Computed values

At the HSE06 level, P42/nmc tetragonal HfO2 containing 6.25% strontium and 12.5% tantalum on the metal sites (stress-free, one quasi-random Hf26Ta4Sr2O64 cell) (remark: not checked against measurements; the tetragonal cell is distorted, and is tetragonal only on average) shows a mean electronic dielectric constant of 4.50.

According to r2SCAN+rVV10, polar orthorhombic (Pca21) ZrO2 with Al on 12.5% of the cation sites and compensating vacancies on 3.12% of the O sites ((001) film at +2% biaxial strain, one quasi-random Zr28Al4O62 cell) (remark: not checked against measurements; the polar phase is strongly distorted; a more distorted form of the stress-free polar phase is lower) has a mean electronic dielectric constant of 4.75.